First-principles data

When a (110)-oriented surface of tetragonal Rh-Ni compound Rh5Ni in P4/mmm (7.5 Å film) is calculated with SevenNet-l3i5 (machine-learned potential), the surface energy is 1.91 J m-2.